rVV10 run on CoIr(001) surface in I4_1/amd, thickness t = 3.7 Å (remark: doubtful: it includes the strain energy of another functional's geometry) finished: surface energy γ = 3.0 J/m2
vdW-DF3-opt1 run on niobium(IV) oxide(001) surface in P2_1/c, thickness t = 10.1 Å (remark: doubtful: it includes the strain energy of another functional's geometry) finished: surface energy γ = 1.2 J/m2
BLYP run on Al4PtGe(101) surface in P4/mmm, thickness t = 10.3 Å (remark: doubtful: it includes the strain energy of another functional's geometry) finished: surface energy γ = 0.6 J/m2
EAM (force field) run on Pt2AuAg3 in P-3m1, (0001) surface, 7.1 Å film finished: surface energy γ = 0.7 J/m2
DFT-LDA run on InZrSc2(100) surface in I-4m2, thickness t = 8.7 Å (remark: doubtful: it includes the strain energy of another functional's geometry) finished: surface energy γ = 1.6 J/m2
r²SCAN run on Al2Co3Si(110) surface in P4/mmm, thickness t = 3.9 Å finished: surface energy γ = 2.1 J/m2
HSE run on MgBa5(100) surface in C2/m, thickness t = 13.6 Å (remark: doubtful: it includes the strain energy of another functional's geometry) finished: surface energy γ = 0.3 J/m2
DFT-LDA run on antifluorite dimagnesium germanide(111) surface in Fm-3m, thickness t = 3.7 Å (remark: doubtful: it includes the strain energy of another functional's geometry) finished: surface energy γ = 0.8 J/m2
r²SCAN run on ZnAgPt2Sc4(11-20) surface in R-3m, thickness t = 7.0 Å finished: surface energy γ = 1.3 J/m2
GGA-PBEsol run on Ni3Pd3Ge2Si(10-10) surface in P-62m, thickness t = 21.5 Å finished: surface energy γ = 1.7 J/m2
PET-OMat-S (machine-learned potential) run on Co2Fe8Si(001) surface in C2/m, thickness t = 11.9 Å finished: surface energy γ = 2.8 J/m2
GGA-PBEsol run on InPtMg(110) surface in F-43m, thickness t = 8.9 Å finished: surface energy γ = 1.0 J/m2
GGA-PBEsol run on SrPtO3 in R-3, (11-20) surface, 11.1 Å film finished: surface energy γ = 1.0 J/m2
HSE run on beta-WB in Cmcm, (100) surface, 6.3 Å film (remark: doubtful: it includes the strain energy of another functional's geometry) finished: surface energy γ = 4.0 J/m2
r²SCAN run on ZnAgHf(001) surface in P4/nmm, thickness t = 10.7 Å finished: surface energy γ = 2.5 J/m2
r2SCAN+SOC run on La5NS4 in I4/mmm, (110) surface, 8.6 Å film (remark: doubtful: it includes the strain energy of another functional's geometry) finished: surface energy γ = 0.5 J/m2